Calculated properties

crystal  system  method  remark  ionisation energy (from the bulk band edge, mean of both faces) [eV]
free-standing (112) slab of tetragonal (P42/nmc) HfO₂ with 8 cation layers  indices for (a, b, c) = (3.6, 3.6, 5.2) Å, substitutional NH on O sites, 1 per 36 Å² on each side  one-shot HSE06 on r2SCAN+rVV10 orbitals and geometries  this method missed its lab check; it may have no barrier to the lower form; sensitive to the arrangement of H; only metastable; the k-mesh can miss a band edge  8.07